Computed values

crystal & symmetry & system & theory & atomic volume [Å³/atom] \\
\hline
PdPtSi$_2$ & #31 & - & MACE-MPA-0 (machine-learned potential) & 15.0 \\
ZrHfSe$_4$ & #12 & - & r2SCAN+rVV10 & 25.4 \\
CdMnSe2 & P3m1 & - & SevenNet-l3i5+D3(BJ) (machine-learned potential) & 26.8 \\
GaInSTe & #31 & +3% uniaxial deformation along [100] & PET-OMAD-S (machine-learned potential) & 25.3 \\